Computed values

r2SCAN shifted to the HSE06 gap run on Fr2TlNbO4 (I-4, no. 82) finished: RI (long-wavelength limit) = 1.91, high-frequency dielectric constant = 3.66, RI at 589 nm = 1.97, optical birefringence (λ → ∞) = 0.004, birefringence Δn at 589 nm = 0.007, Abbe value = 23